DFT results

| Crystal | System | Functional | Remark | Nuclear quadrupole coupling constant C_Q of ¹⁷O [MHz] |
|---|---|---|---|---|
| amorphous InGaZnO4 of low density (5.24 g/cm³) | O atom (bonded to 3 In and 1 Ga at 1.89 to 2.26 Å), defect-free, quenched sample 6 | HSE06 on r²SCAN geometries | such values missed their lab check; a learned potential made the glass | -2.47 |